First-principles data

Ge1 Mn1 Ta1 [P-62m], (10-10)-oriented surface, terminated by half a layer of Mn over Ge1 Mn1 Ta1 / r2SCAN / work function 4.04 eV
FePS [P21/c], Fe vacancy / r2SCAN with HSE06 band edges (remark: further charges may be stable) / zero phonon line (hole capture at charge +1) 0.63 eV / relaxation energy (hole capture at charge +1) 0.10 eV / emission peak if radiative (hole capture at charge +1) 0.53 eV / emission width at 300 K (hole capture at charge +1) 0.17 eV